First-principles data

Formula & Space group & Theory & Result \\
\hline
AlBe$_{3}$ScC$_{3}$ & R3m, no. 160 & diffusion Monte Carlo on cohesion (with LDA's fixed nodes, against r2SCAN) & ΔE$_{coh}$ (DMC − DFT) -0.23 eV atom⁻¹ \\
WBi$_{2}$O$_{7}$ & Pc, no. 7 & r2SCAN+rVV10 & magnetization M 0.00 Bohr magnetons per atom \\
CuNi$_{2}$Li$_{6}$N$_{3}$ & P-31m, no. 162 & r2SCAN meta-GGA & density ρ 3.45 g/cc; signed distance to the hull of all other phases (positive above) 18 meV atom⁻¹; atomization energy per atom 3.46 eV atom⁻¹; DOS at E$_{F}$ 0.27 per eV per atom \\
Ge2TaO6 & P21/c & r2SCAN meta-GGA & density ρ 7.17 g/cc; signed distance to the hull of all other phases (positive above) 47 meV atom⁻¹; atomization energy per atom 5.86 eV atom⁻¹ \\